Pt4SnGe3Se4 in P1, no. 1 was studied in r²SCAN, where its formation energy equals -0.61 eV per atom.

Within BEEF-vdW, Nb5Mo4 in I4/mmm, no. 139 is found to have a density of states within about 0.2 eV of the Fermi level of 0.664 states/eV per atom.

Within GGA-PBEsol, the point defect Si_Al (site 2 of 3) in In2GaAl3As6 in P1, no. 1 (1 in 12) (remark: doubtful) is found to have a substitution energy of 1.44 eV.

Within r²SCAN, Y2Pt4GeSi3 in P-4m2 is found to have a lattice constant a of 4.204 Å and a lattice constant c of 9.883 Å.

The point defect In_Zr (12-fold site) in Zr5Te4 in I4/m, no. 87 (1 in 15) was studied in optPBE-vdW, where its density of states within about 0.4 eV of the Fermi level equals 0.597 states/eV per atom.

Within GGA-PBEsol, the point defect Sn_Bi in SrCuBi in P-6m2, no. 187 (1 in 8) is found to have a substitution energy of 0.22 eV.

The (110) face of Cs2NaTiF6 in Fm-3m, no. 225 (12.3 Å film) was studied in HISS, where its magnetic moment equals 0.10 μB per atom.

Cu2In2Sb in C2/m, no. 12 was studied in DFT-LDA, where its density of states within about 0.4 eV of the Fermi level equals 0.390 states/eV per atom.

As substituting for Si (site 3 of 5) in Ti4Nb4Si5Ge3 in Pm (1 in 10) was studied in HSE, where its density of states within about 0.4 eV of the Fermi level equals 0.390 states/eV per atom.

The point defect Au_Ni in L12 Ni3Fe in Pm-3m, no. 221 (1 in 24) was studied in GGA-PBEsol, where its density of states within about 0.4 eV of the Fermi level equals 0.903 states/eV per atom, its spin polarisation near the Fermi level equals -61.90 %, its net spin moment of the cell equals 37.11 μB and its largest spin moment on one atom equals 2.889 μB.

Ge substituting for Pt in L12 CrPt3 in Pm-3m (4.17% Ge) was studied in PBEsol+DMFT, where its largest lasting moment of a d shell in the paramagnet equals 3.490 μB and its largest instantaneous moment of a d shell equals 3.739 μB.

Within DFT-LDA, a neutral Ge vacancy (site 11 of 14) in SnGe7 in Pm (32-atom cell, Ge-rich) (remark: doubtful: it includes the strain energy of another functional's geometry) is found to have a formation energy of 2.22 eV.

A neutral Ba-on-Sr antisite in Ba2SrZn2Ga2 in R-3m (28-atom cell, from the pure elements) was studied in r2SCAN+rVV10, where its formation energy equals 0.24 eV.

Within GGA-PBEsol, the point defect V_Ag^{0} in Zr5AgSn3 in P63/mcm, no. 193 (36-atom cell) is found to have a density of states within about 0.4 eV of the Fermi level of 0.739 states/eV per atom.

A neutral Se-on-S antisite (site 7 of 7) in TaSn3S7Se in P3m1 (36-atom cell) was studied in r2SCAN+D3(BJ), where its mean outward shift of the defect site's first shell of neighbours equals 0.035 Å and its largest shift of a host atom equals 0.040 Å.

A two-dimensional (2D) nanosheet of platinum disulfide in R-3m, no. 166 (3 layers) was studied in HSE06+D3, where its ionization energy equals 6.30 eV.

Be substituting for Ni in B2 NiAl in Pm-3m (1 in 16) was studied in GGA-PBEsol, where its density of states within about 0.4 eV of the Fermi level equals 0.398 states/eV per atom.

tin(II) iodide in C2/m, no. 12 was studied in HSE03, where its calculated band gap equals 2.01 eV. When it is measured, the band gap is 2.4 eV.

Within AM05, lanthanum titanium trioxide in C2/m, no. 12 (remark: doubtful: it includes the strain energy of another functional's geometry) is found to have a formation energy of -3.28 eV per atom.

NbMo4 in I4/m was studied in MS0, where its density of states within about 0.4 eV of the Fermi level equals 0.511 states/eV per atom.

The (110) face of TaAu5 in C2/m, no. 12 (11.1 Å film) was studied in optPBE-vdW (remark: doubtful: it includes the strain energy of another functional's geometry), where its surface energy equals 1.22 J/m².

Within r²SCAN, the point defect V_Hf^{0} in FeB-type hafnium monosilicide in Pnma, no. 62 (32-atom cell) is found to have a density of states within about 0.4 eV of the Fermi level of 0.338 states/eV per atom.

Within HSEsol, the (110) surface of Y5Ag in P4/mmm (5.0 Å film) is found to have a density of states within about 0.2 eV of the Fermi level of 1.351 states/eV per atom.

Ta3C2 in R-3c, no. 167 was studied in PET-OMat-S (machine-learned potential), where its elastic constant C44 equals 144.8 GPa, its Poisson's ratio (Hill average) equals 0.297, its longitudinal speed of sound in a polycrystal equals 5.530 km/s, its transverse speed of sound in a polycrystal equals 2.971 km/s and its elastic Debye temperature equals 420.6 K.

Within r²SCAN, the point defect Sn_Ti^{0} (site 2 of 2) in Ti4SnSiN2 in P-6m2, no. 187 (32-atom cell) is found to have a density of states within about 0.4 eV of the Fermi level of 0.547 states/eV per atom.

Within HISS+SOC, the (010) face of Cd3S2Te in Fdd2, no. 43 (19.2 Å film) is found to have an electron affinity of 4.15 eV.

Within GGA-PBEsol, the point defect Ni_Zn (site 3 of 3) in Ca2PdZn4Si3 in P-4m2, no. 115 (1 in 12) (remark: doubtful: it relaxed to a cell whose proportions differ from the given one's by over 8%) is found to have a density of states within about 0.4 eV of the Fermi level of 0.372 states/eV per atom.

The (100) surface of Zr6PtPd in I4/mmm (4.7 Å film) was studied in r²SCAN, where its surface energy equals 1.58 J/m².

The (101) surface of RbAuS2 in P4/mbm (14.5 Å film) was studied in rev-vdW-DF2, where its electron affinity equals 3.43 eV.

Within GGA-PBEsol, the (110) surface of CrNi5Zn4 in P4/mmm (3.6 Å film) is found to have a work function of 4.64 eV.

Pd4Mn5PtNi4 in Amm2, no. 38 was studied in GGA-PBEsol (remark: not the ground state), where its volume equals 13.2 Å³ per atom.

Mo substituting for Ta in Ta4AlSi in I422 (1 in 16) was studied in GGA-PBEsol, where its substitution energy equals 0.38 eV.